{"formula": "MoMn₃As₃", "sg": "C2/m", "xc": "r2SCAN+rVV10", "ΔH_f [eV atom⁻¹]": -0.4}
{"formula": "YCu3Ge2", "sg": "P-3m1", "xc": "r2SCAN meta-GGA", "net magnetization [Bohr magnetons per atom]": 0.0}
{"formula": "SnMo2O7", "sg": "P21/c", "xc": "r2SCAN+rVV10", "ΔH_f [eV atom⁻¹]": -2.1}
{"formula": "ScFe", "sg": "Pmc2₁", "xc": "r2SCAN meta-GGA", "V/N [Å³/atom]": 17}
{"formula": "BaYNiO₄", "sg": "P4/mmm", "xc": "r2SCAN+U", "V/N [Å³/atom]": 15}
{"formula": "HfZr₂C", "sg": "R-3m", "xc": "r2SCAN meta-GGA", "V/N [Å³/atom]": 19}
{"formula": "Ga₃O₄", "sg": "C2/m", "xc": "r2SCAN meta-GGA", "ΔH_f [eV atom⁻¹]": -2.0}
{"formula": "AlBO2", "sg": "Pmmn", "xc": "HSE06 hybrid DFT", "V/N [Å³/atom]": 8}